Simulation summary

According to r²SCAN, Ba2GeO4 in P21/c has an elastic constant (C44) of 34.6 GPa, an elastic constant (C55) of 24.2 GPa, an elastic constant (C66) of 37.5 GPa, an elastic constant (C15) of -10.0 GPa, an elastic constant (C25) of -3.2 GPa and an elastic constant (C35) of -0.6 GPa.
At the r²SCAN+U+rVV10 level, KTl2MoCl6 in R-3m shows a sizes of spin moments (with spin-orbit coupling, Mo) of 2.13 μB.